An interstitial carbon atom in monoclinic hafnium oxide in P2_1/c, monoclinic (net magnetization 1 μB (q = -3), 0 μB (q = -4), metastable geometry for q = -3) was studied in HSE06 (remark: one charge is never the lowest (negative U); the same atoms are lower as another defect; such energies were too low in their lab check), where its vertical optical emission energy, conduction band to defect, charge -3 before capture equals 0.48 eV and its vertical photoionisation energy for electron release from charge state -4 equals 3.06 eV.